Simulation summary

MgCd3S3Se (P3m1), neutral vacant S site (site 1 of 3), relative to the pure elements, supercell of 32 atoms; PBEsol; formation enthalpy 3.57 eV
Ti2Ta5 (I4/mmm), neutral C interstitial, 35-atom cell, Ta-rich; r2SCAN+D3(BJ) (remark: doubtful: the cell's symmetry or starting geometry may have kept it from a lower structure); formation enthalpy -0.63 eV
Nb2Co2GaBi (I-42d), neutral vacant Ga site, relative to the pure elements, supercell of 24 atoms; PBEsol; formation enthalpy 5.15 eV
Ga4Al3P3As4 (R3m), neutral vacant As site (site 3 of 4), relative to the pure elements, supercell of 42 atoms; AM05 (remark: doubtful: it includes the strain energy of another functional's geometry); formation enthalpy 3.65 eV